First-principles data

When a slab model of the antipolar orthorhombic Pbca ZrO2 (001) surface (free-standing, 6 cation layers) (hkl for a 10.1 × 5.3 × 5.1 Å cell, adsorbate-free, 2 Zr → Gd substitution + 1 O vacancy per 53 Å² cell, Gd in cation layer 1 from the surface) is calculated with r2SCAN+rVV10 (remark: not checked against measurements; includes a lasting rearrangement of the host), the solution energy (taking up bixbyite Gd2O3 and giving off monoclinic ZrO2) is -0.333 eV per Gd and the change on doping in the vacuum-level step (face near the dopants minus far face) is -0.08 eV. We ran PBE0-D3(BJ) on r2SCAN+rVV10 geometries on the reaction Al-O + HCl → Al-Cl + H-O of one molecule with one Al-O bond in amorphous phase of HfAl2O5 (attack on the Al of one AlO4 unit, at a 1.8 Å bond selected for a low-lying TS and product, leaving O shared by 3 Al at 120° and 131° to that bond) (remark: a learned potential made the glass; the molecule falls apart with no barrier) and found that its computed gap of the cell at Γ (in the product) is 6.62 eV. When an O atom (bonded to 3 Ga at 1.84 to 1.93 Å) in amorphous In-Ga-Zn oxide (In:Ga:Zn = 1:3:6) (defect-free, quenched sample 6) is calculated with LAK on r2SCAN geometries (remark: such values missed their lab check; a learned potential made the glass), the quadrupole coupling C_Q of ¹⁷O is 4.66 MHz. When a tin–cobalt defect pair (Sn(Si)–Co(i)) in diamond cubic silicon (charge +1, spin 1, about C2v symmetry, nucleus: Si with 4 Si at 2.35 to 2.39 Å and 1 Co at 2.40 Å, 2.4 Å from the atom with the most spin, mean of 2 alike) is calculated with PBEsol on HSE06 geometries (remark: the isotropic part lacks core polarization), the isotropic ²⁹Si hyperfine coupling a is -3.03 MHz and the axial ²⁹Si hyperfine coupling b (A∥ = a + 2b) is 2.13 MHz.